First-principles data

We ran DFT (r2SCAN) on HgPb2SSe2 in I4mm and found that its density ρ is 8.310 g cm⁻³, its average nearest-neighbor distance ⟨d_NN⟩ is 2.824 angstrom, its lattice parameter a is 4.265 angstrom, its unit-cell parameter c is 17.69 angstrom and its average distance from the Hg site to its 6 nearest neighbors is 2.933 angstrom.